DFT results

At the DFT (PBEsol) level, the band of the symmetric C-H stretch of CH3 bonded to Si (3 modes per cell) at the reacting site before the step O-SiMe3* + SiH2(NEt2)2 → O-SiH2(NEt2)* + SiMe3(NEt2) (earlier: SiMe3(NMe2) binds at O-H and loses NMe2 as HNMe2) on hydroxylated α-cristobalite SiO2(101) (single silanols, 4.9 OH/nm²) (lateral cell size 1.6 nm²) (remark: such values missed their lab check in r2SCAN+rVV10) shows a harmonic wavenumber (intensity-weighted mean) of 2945 cm-1. At the rev-vdW-DF2 level, the band of the C-C stretch of CH3 bonded to C (mixed with the rock of CH3 bonded to C; the highest in wavenumber of 3 such; 3 modes per cell) at the reacting site after the step Hf(NEtMe)4 → Hf(NEtMe)3* + NEtMe* on bare Si(100), with buckled dimers (p(2×2)) (1.2 nm² cell) (remark: the product may have lower forms) shows a harmonic wavenumber (intensity-weighted mean) of 1033 cm-1. According to DFT (PBEsol), the band of the bend of OH bonded to two Hf (the 3rd highest in wavenumber of 5 such; one mode per cell) at the reacting site before the step O-HfCl3* + H2O → O-HfCl2(OH)* + HCl (earlier: HfCl4 binds at O-H and loses Cl as HCl) on amorphous HfO2 surface model (OH coverage = 6.7 nm⁻²) (lateral cell size 1.2 nm²) (remark: such values missed their lab check in r2SCAN+rVV10; one small patch, and a learned potential made the glass) has a harmonic wavenumber of 868 cm-1. According to r2SCAN+rVV10, the band of the Si-H stretch of SiH2 bonded to two O (the lower in wavenumber of 2 such; one mode per cell) at the reacting site after the step O-H* + O-SiH2(NEt2)* → (O)2SiH2* + HNEt2 (earlier: SiH2(NEt2)2 binds at O-H and loses NEt2 as HNEt2) on amorphous InGaZnO4 surface model (OH coverage = 6.9 nm⁻²) (lateral cell size 1.2 nm²) (remark: such values missed their lab check in r2SCAN+rVV10; one small patch, and a learned potential made the glass; the product may have lower forms) has a harmonic wavenumber of 2112 cm-1, an anharmonic wavenumber (Morse estimate) of 2031 cm-1 and a harmonic wavenumber with D in place of H of 1518 cm-1.